Simulation summary

| Crystal | Symmetry | Case | Method | Mean NN distance [angstrom] | Shortest Te–neighbor distance in the first coordination shell [angstrom] | Distance from tellurium to the furthest atom in its first coordination sphere [angstrom] |
|---|---|---|---|---|---|---|
| ordered MnS$_{0.5}$Te$_{0.5}$ | P$\bar{6}$m2 | [11$\bar{2}$0], [0001] shear strain component = +1.2% | DFT-PBE | 2.623 | 2.818 | 2.824 |